With B1WC, we obtain for Al$_5$P$_4$As [No. 160] a calculated direct band gap of 3.177 eV.

Calculations on HfVCSi [Pmn21] (on the lattice of HfTiCSi) with HSE12s yield a calculated band-gap energy of 0.00 eV.

With SCAN+rVV10, we obtain for La$_3$InS$_6$ [No. 146] a harmonic average of the effective mass of holes over crystal directions of 2.117 m₀.

Calculations on KIrS2 [R-3m] with optB88-vdW yield a DOS within ~0.2 eV of E$_F$ of 0.296 states/eV per atom and a mean carrier speed at the Fermi energy of 2.153 10⁵ m/s.